Task: estimate the hybrid DFT (HSE06) result for Zn3MgTe4 (R3m).
Answer: E_form -0.71 eV/atom